monoclinic Lu₂AlSn₃O₆ (No. 12) by r2SCAN => computed VBM–CBM gap 0.0 eV
Ge3Ga3Sb3SeS2 (P31m), +2% uniaxial strain along [11-20] by HISS => computed VBM–CBM gap 1.0 eV
SrP3 (C2/m) by r2SCAN => computed VBM–CBM gap 0.8 eV
trigonal YSc₃In₂N₆ (No. 156), +3% biaxial strain in the (10-10) plane by HISS => computed VBM–CBM gap 1.9 eV